Simulation summary

HISS gives Gd4BiSbS4 in P4/mmm, No. 123 a magnetization M of 2.77 μ_B/atom. SevenNet-l3i5 (machine-learned potential) predicts that YLu2Ag3 in P4/mmm has a modulus of rigidity (Hill average) of 23.17 GPa, an E_VRH of 62.65 GPa, a c11 of 91.34 GPa, a c12 of 59.95 GPa, a c13 of 60.45 GPa and a c33 of 91.13 GPa.